Within G0W0@ωB97X-D3(BJ)//ωB97X-D3(BJ), gaseous AlI (name: aluminium monoiodide) is found to have a binding energy of occupied level 1 (counted from the highest, with levels of like energy grouped) of 8.8 eV.
The F–vacancy complex (F_O–V_Mg) in MgO (magnesium oxide) (charge +2, spin 3/2, about C2v symmetry, nucleus: F with 5 Mg at 2.09 to 2.18 Å, part of the defect, 3.05 Å from the atom with the most spin) was studied in r²SCAN on HSE06 geometries (remark: HSE06, which gave the structure, may spread the hole too far), where its net spin on the atom (in its Voronoi cell) equals 0.000 electrons.
K solute in Ta2C (tantalum hemicarbide) (P-3m1) (rich limits set by the pure elements or spontaneous vacancies, ignoring other compounds) was studied in RPBE on r²SCAN geometries (remark: the same calculation in r2SCAN missed its lab check), where its equilibrium activation energy of diffusion by Ta vacancies, from its most stable site (Ta-rich) equals 7.10 eV and its equilibrium activation energy of diffusion by Ta vacancies, from its most stable site (C-rich) equals 6.11 eV.
The reaction RuCp2 → Ru(C5H5)* + C5H5* (dissociative adsorption) on bare Rh(111) (0.99 nm² cell) was studied in rev-vdW-DF2//r²SCAN+rVV10 (remark: r2SCAN+rVV10 missed its lab check on barriers; a barrierless path may exist; a higher saddle may lie on the way; a lower path may exist; crowded by its periodic images; its electronic state is in doubt; r2SCAN+rVV10's magnetism here may be an artefact; the saddle covers only a later part of the step; the saddle covers only part of the step; the saddle may be that of another motion), where its reverse barrier equals 0.89 eV.
Al-terminated NiAl(100) with one Al atom in the surface plane replaced by Ti was studied in BEEF-vdW on rescaled rev-vdW-DF2 geometries (remark: the same calculation in rev-vdW-DF2 missed its lab check on pure metals; the clean slab may be magnetic), where its substitution energy (Ti taken from solid Ti, Al returned to solid Al) equals 0.32 eV.
Within r2SCAN, an O atom (bonded to 3 Ga and 1 Zn; to 2 Ga and 1 Zn without the defect; 3.48 Å from the defect) at an O vacancy holding one H (charge -1; as H on metal; the missing O was bonded to 3 Ga; nearest metals Ga at 1.7 Å, Ga at 1.8 Å, Ga at 2.2 Å, Zn at 2.9 Å and Ga at 3.1 Å) in amorphous GaZnO_x (Ga/Zn = 2/1) (remark: such values missed their lab check; a learned potential made the glass; metals trap two of the electrons) is found to have a quadrupole coupling C_Q of ¹⁷O of 2.82 MHz and a field-gradient asymmetry η of 0.71.
the reaction H2* → 2 H* on Mo(321) precovered with 2.4 (Cp) per nm² (1.67 nm² cell) was studied in rev-vdW-DF2 (remark: not checked against measurements; the layer has a lower arrangement that the search missed), where its reaction energy (each species adsorbed separately) equals -1.01 eV.
Within r2SCAN, the recoil ejection of Ga from the surface of GaAs(100)-(2×2), ending in As-S pairs (kick along the outward normal to the Ga atom, which has 3 Ga-As and 1 Ga-S bonds to the surface and lies 1.50 Å below the highest atom, 1.28 nm² cell at 0 K) is found to have a mean length of its Ga-As bonds to the surface (before the kick) of 2.48 Å, a length of its Ga-S bond to the surface (before the kick) of 2.44 Å, a Bader charge of the kicked Ga (before the kick) of 0.77 e, a mean Bader charge of the As bonded to it (before the kick) of -0.51 e and a mean Bader charge of the S bonded to it (before the kick) of -0.76 e.
perovskite BaTiO3 with 4 Ba replaced by Sr and 4 Ti by Zr in a supercell of 8 formula units (one quasi-random cell, stress-free, space group P1) was studied in DD-PBE0 on r²SCAN+rVV10 geometries (remark: not checked against measurements), where its calculated band gap equals 4.38 eV.
The Zr–O complex (Zr_Si–O_i) in alpha-quartz silica (charge +1, spin 1/2, about C1 symmetry, nucleus: Si with 4 O at 1.60 to 1.63 Å, 4.16 Å from the atom with the most spin) was studied in DD-PBE0 on HSE06 geometries (remark: the isotropic part lacks core polarization), where its isotropic ²⁹Si hyperfine coupling a equals 0.09 MHz and its axial ²⁹Si hyperfine coupling b (A∥ = a + 2b) equals -0.21 MHz.
The Mg–Zr complex (Mg_Sc–Zr_Sc) in cubic scandium oxide (Ia-3) (in its lowest form at each charge) was studied in DD-r²SCAN (remark: the pair may not be bound; not checked against measurements), where its lowest principal value of the elastic dipole (positive if it expands the crystal) (charge -2, Fermi level at the valence band top) equals 4.3 eV, its middle principal value of the elastic dipole (positive if it expands the crystal) (charge -2, Fermi level at the valence band top) equals 6.8 eV and its highest principal value of the elastic dipole (positive if it expands the crystal) (charge -2, Fermi level at the valence band top) equals 8.0 eV.
Within ωB97X-D3(BJ), the SiBr4 + (CH3)3CNH2 → SiBr3NHC(CH3)3 + HBr protolysis transition state in the gas phase (singlet path) is found to have a magnitude of the imaginary frequency of 118 cm-1 and a total Hirshfeld charge on the first reactant's atoms of -0.33 e.